Calculated properties

Task: estimate the r2SCAN result for InScAlN3 in P3m1 (remark: doubtful).
Answer: orientationally averaged effective hole mass (harmonic average) 0.695 m_e

Task: estimate the LDA (VWN) result for La$_2$GeCl$_2$ in R$\bar{3}$m.
Answer: orientationally averaged effective hole mass (harmonic average) 0.811 m_e

Task: estimate the PW91 result for silver vanadium trioxide in Fd$\bar{3}$m (constrained to the AgTaO$_3$ lattice).
Answer: orientationally averaged effective hole mass (harmonic average) 0.851 m_e

Task: estimate the r2SCAN result for Zr3Ge3N8 in P-6.
Answer: orientationally averaged effective hole mass (harmonic average) 1.359 m_e